First-principles data

| Crystal | Space group | Case | Theory | Remark | Result | experiment |
|---|---|---|---|---|---|---|
| the gas-phase dissociation SnMe(NMe2) → SnMe + NMe2 | - | - | ωB97M-V//ωB97X-D3(BJ) | not checked against measurements | bond dissociation energy (BDE) at 0 K 2.67 eV | - |
| gallium(III) nitride | No. 186 | substitutional Sb on the Ga site at the (0001) extrinsic stacking fault, charge 0 | PBEsol on r2SCAN geometries | not checked against measurements; a lower structure may be missing | segregation energy at the site closest to the fault plane (negative = bound) -0.022 eV; segregation energy at the lowest-energy site near the fault (negative = bound) -0.053 eV | - |
| hexagonal La2O3 | P-3m1 | interstitial Mo | DD-RSH-CAM | a lower state may be missing; less sure for a partly filled d or f shell; r2SCAN misplaces the host's 4f levels; a charge may not be stable; the host's gap may be too wide; this method missed its lab check | (5+/4+) charge transition level above the VBM 2.29 eV; (5+/4+) charge transition level below the CBM 3.99 eV | - |
| α-Al2O3 | R-3c | F on O's site next to a vacancy of O, in its lowest form at each charge | r2SCAN | the supercell may bias an open shell's anisotropy; not checked against measurements | slope of the defect formation energy versus biaxial strain in the (001) plane (tensile positive) for charge state 0 -3 meV/%; dE_f/dε for uniaxial stress ∥ [100] (ε > 0 in tension, q = 0, min. over orientations) -27 meV/%; strain derivative of the defect formation energy for uniaxial stress along [100] (tensile strain positive), charge state 0, maximum over defect orientations 46 meV/% | - |
| Ge(OSiH₃)(SiH₃)₂-SiH₃ + CH3C(O)OOH reaction in water (Ge–Si bond oxidation, cluster model of SiGe under native oxide) | - | 3 further explicit waters, etchant at 1 mol/L, multistep oxidation | ωB97M-V/C-PCM//B3LYP-D4 | this method missed its lab check; ωB97M-V's barriers for Ge and SiGe are far above those from measured etch rates | Gibbs free energy of activation ΔG‡ at 25 °C for the greatest climb from the reactants or any previously reached minimum 90.7 kJ mol⁻¹; log₁₀(k_TST/s⁻¹) per bond (25 °C, [etchant] = 1 M) -3.1 | - |
| amorphous In-Ga-Zn oxide (In:Ga:Zn = 4:1:1) | - | In atom (bonded to 6 O; 3.81 Å from the defect) at an O vacancy (charge +2; the missing O was bonded to 3 In and 1 Zn; nearest metals In at 2.4 Å, In at 2.6 Å, Zn at 2.6 Å, In at 2.7 Å and In at 3.3 Å) | r2SCAN | such values missed their lab check, which had only other elements; a learned potential made the glass | C_Q(¹¹⁵In) 127 MHz; asymmetry parameter η of the electric field gradient tensor 0.52 | - |
| amorphous In-Zn mixed oxide with a molar In-to-Zn ratio of 1:5 | - | Zn atom (bonded to 4 O; to 5 O without the defect; 3.94 Å from the defect) at an O vacancy (charge 0; the missing O was bonded to 1 In and 4 Zn; nearest metals Zn at 1.7 Å, Zn at 1.7 Å, In at 2.3 Å, Zn at 2.3 Å and Zn at 2.4 Å) | r2SCAN | not checked against measurements; a learned potential made the glass; it may ionize in a larger cell; with the core hole its sign may differ | initial-state Zn 1s binding energy relative to the average for zinc in the defect-free film 0.24 eV; initial-state Zn 1s core-level binding energy shift relative to the same atom in the defect-free structure 0.16 eV | - |
| gaseous Ni(MeCp)H | - | name: hydrido(methylcyclopentadienyl)nickel | ωB97M-V//ωB97X-D3(BJ) | not checked against measurements; the double hybrid and the other functionals disagree | vertical electron affinity 1.00 eV; adiabatic electron affinity (EA_a) 1.22 eV | - |
| reaction Ru(Me-amd)* + O* → Ru(CH3NC(CH2)NCH3)* + OH* on Ru(10-11) | - | Me-amd: N,N'-dimethylacetamidinate | RPBE//rev-vdW-DF2 | the barrier may be too low, as DFT didn't follow the whole path | ETS − EIS, with the reactants adsorbed separately as the initial state 0.81 eV | - |
| 2H-tungsten diselenide | - | interstitial Pd atom (Pdᵢ) | r2SCAN+rVV10 | - | d_min(Pd–Se), q = 0 2.33 Å | - |
| Rh(111) (clean surface) | - | surface Rh atom (bonded to 9 Rh, and to O of the adsorbate; level with the adsorbate-free surface's top heavy atom; one of 3 alike) beside intact adsorbed OH, coverage 1.01 per nm² | r2SCAN+rVV10 | - | lower end of the Rh–Rh bond-length range 2.61 Å; largest bond length d(Rh–Rh) 2.76 Å; length of the Rh-O bond to the adsorbed species 2.14 Å | - |
| single Ru adatom on a free-standing pristine 1T-HfSe₂ monolayer | - | - | rev-vdW-DF2 on r2SCAN+rVV10 geometries | the same calculation in r2SCAN+rVV10 missed its lab check; may not be converged | Eb at the lowest-energy site, relative to the free atom (positive = bound) 4.87 eV; saddle-point energy for permeation relative to the free atom -3.56 eV | - |
| aqueous [VOCl2(H2O)3] | - | distorted octahedral, doublet | ωB97M-V/SMD//B3LYP-D4 with no outer waters | - | HOMO energy level (E_HOMO) -9.674 eV; ε_LUMO (orbital may be diffuse) 0.223 eV; solvation energy from a continuum solvent model -129.5 kJ mol⁻¹; dipole moment μ 9.66 D | - |
| Li adatom on a free-standing 1T-HfSe₂ monolayer containing a single top-layer Se vacancy | - | at the transition state for passing through | r2SCAN+rVV10 | - | E_def of the sheet 0.55 eV | - |
| I in place of one Al atom 4.7 Å below the Al-terminated θ-CuAl2(001) surface | - | - | RPBE on rescaled rev-vdW-DF2 geometries | the same calculation in rev-vdW-DF2 missed its lab check on pure metals; run without spin, though it may be magnetic | E_f(I_Al) vs. HI(g) − 0.5 H₂(g) and solid Al 2.79 eV | - |
| (100) HfF₄ | - | reaction Hf* + 4 F* + 3 SiCl4(g) → Hf vacancy + HfFCl3(g) + 3 SiFCl3(g) at a top Hf atom (originally bonded to 6 F), 1.52 nm² cell | RPBE//r2SCAN+rVV10 | r2SCAN+rVV10 missed its lab check on which materials etch | overall energy of reaction per atom etched 0.08 eV | - |
| 211 MAX phase AlCNb₂ | - | - | r2SCAN | not checked against measurements | squared Drude plasma frequency (ħω_p)² along a 31.0 eV²; c-axis Drude plasma energy squared 6.09 eV² | - |
| oxygen interstitial in a-InGaZnO₄ | - | at a site where it rests at charge 0 as a peroxide ion, with O bonded to In at 2.22 Å, and O bonded to Ga at 1.92 Å, Ga at 2.08 Å, In at 2.39 Å, Fermi level at the conduction band minimum, against ½O2 | HSE06 (relaxed in HSE06) | a learned potential made the glass; not checked against measurements, and a related check on crystals missed; one site in one model | E_f (q = 0) 1.34 eV | - |
| hexagonal AlN (layered, sheets fixed flat) with an average Sc cation-site occupancy of 50% and the dopants in successively filled adjacent layers perpendicular to c | - | stress-free, Al24Sc24N48 cell | PBEsol | not checked against measurements | relative energy with respect to the wurtzite phase -54.7 meV per formula unit | - |
| Mo-for-Cu substitution in amorphous Cu₅₀Zr₅₀ | - | mean over sites | r2SCAN | a learned potential made the glass | Mo Bader charge -1.54 e; atomic volume of Mo from Bader analysis 23.8 Å3; magnetic moment on Mo 0.0 μB; minimum interatomic distance to Mo 2.56 Å | - |
| pseudomorphic Cu monolayer on Ir(111) | - | - | RPBE | the added element's arrangement is assumed | workfunction 4.61 eV | - |
| H interstitial at Si₃N₄/polar Al₀.₂₅Ga₀.₇₅N interfaces | - | 1.7 Å into the amorphous Si3N4 from interface 1, the metal face, (0001), of Al0.25Ga0.75N against Si3N4, bonded to 1 N at charge +1, bonded to 1 Ga at charge -1 | HSE06 | one site in one model; the H stays a proton, with its electrons on the stack's own atoms; this method missed its lab check | one third of the trace of the 29Si hyperfine tensor A, atom with the most spin, charge state 0 -974.9 MHz | - |
| O vacancy with extra NH, near the a-Al₂O₃/a-InGaZnO₄ interface | - | 0.7 Å into the amorphous InGaZnO4 from interface 2 | r2SCAN | one site in one model; a lower structure may be missing; the passivant doesn't stay bonded at the defect; includes a wider rearrangement of the stack; not checked against measurements | Eb (positive if bound) relative to an isolated NH radical at fixed charge +2 2.62 eV; E_bind(NH) (relative to the isolated radical, Fermi energy at the VBM of amorphous InGaZnO₄, positive if exothermic) 2.62 eV | - |
| HNCO adsorbate on the (101) surface of α-cristobalite SiO₂ with a single silanol coverage of 4.9 per nm² | - | coverage 0.61 per nm², intact | r2SCAN+rVV10 | at best metastable, as a reacted form is lower in r2SCAN+rVV10 | substrate deformation energy E_def,sub 0.16 eV; energy cost of distorting the adsorbate from its free geometry to its adsorbed geometry 0.03 eV; interaction energy of adsorbate and substrate frozen in their adsorbed geometries -0.75 eV; Ec^nl contribution to E_ads -0.13 eV; change in zero-point energy upon adsorption 0.05 eV; highest harmonic wavenumber of the adsorbate 3324 cm⁻¹ | - |
| CH₃NH* → CH₃N* + H* on Al/Co-terminated CoAl(110) | - | - | rev-vdW-DF2 | - | N-H bond length in the transition state (breaking bond) 1.39 Å; ν‡ (magnitude of the imaginary frequency, fixed slab) 950 cm⁻¹; transition-state net Bader charge of the adsorbate -0.85 e; zero-point energy correction to the forward activation energy -0.16 eV | - |
| Ga2O3 | C2/m | β-gallia-type structure, axes b < c < a, β = 104°, in hydrostatic tension | r2SCAN | past the peak, where the crystal may have given way; past the first instability in r2SCAN | mean stress σm in hydrostatic tension at 5% mean normal strain 5.92 GPa | - |
| isolated slab with 6 metal-atom layers built from bulk P21/c HfO₂ in the (001) orientation | - | with 2 × (O replaced by NH) on each face per 26 Å² cell | r2SCAN+rVV10 | not checked against measurements | surface relaxation of the metal-layer spacing d_1,2 compared with the bulk crystal (first layer outermost, mean of both surfaces) -2.5 %; surface relaxation of the metal-layer spacing d_2,3 compared with the bulk crystal (first layer outermost, mean of both surfaces) 0.9 %; surface relaxation of the metal-layer spacing d_3,4 compared with the bulk crystal (first layer outermost, mean of both surfaces) 1.0 % | - |
| MoF₃Cl + Cl⁺ dissociation channel of isolated MoF₃Cl₂⁺ | - | - | ωB97M-V//ωB97X-D3(BJ) | not checked against measurements | reaction energy for dissociation at 0 K 5.56 eV | - |
| gas-phase dissociation Hf(vinyl)(OMe)3⁻ → Hf(OMe)3⁻ + C2H3 | - | - | ωB97M-V//ωB97X-D3(BJ) | not checked against measurements; the ion is at best metastable | reaction energy for dissociation at 0 K 2.83 eV | - |
| tantalum disilicide | No. 180 | free-standing [2-1-10] NW (diameter 0.48 nm), 6 atoms per repeat, as Ta2Si4 | PBEsol on rescaled r2SCAN geometries | partly reconstructed from the ideal cut | computed energy gap 0.05 eV | undoped TaSi2 (P6222): band gap 0 eV (a metal, no gap) |
| polar orthorhombic (Pca21) HfO₂ with La on 12.5% of the cation sites and Nb on 12.5% of the cation sites | - | stress-free, one quasi-random Hf24La4Nb4O64 cell, uniform polarization reversal through the tetragonal structure | r2SCAN+rVV10 | - | saddle-point volume per cation site 34.68 Å3; computed energy band gap (at the transition state) 3.51 eV | - |
| gas-phase reaction Al(CH3CH(CH3)O)(CH3)2 + SiH(OSiH3)3 → Al(Si(OSiH3)3)(CH3CH(CH3)O)(CH3) + CH4 | - | second reactant: a molecular model of a hydride; surface modeled: silica | ωB97M-V//ωB97X-D3(BJ) | not checked against measurements | heat of reaction ΔH at 298 K 11.5 kJ mol⁻¹; reaction free energy ΔG at 100 °C and 1 bar 35.4 kJ mol⁻¹; reaction free energy ΔG at 200 °C and 1 bar 42.1 kJ mol⁻¹; reaction free energy ΔG at 300 °C and 1 bar 48.8 kJ mol⁻¹; reaction free energy ΔG at 400 °C and 1 bar 55.7 kJ mol⁻¹ | - |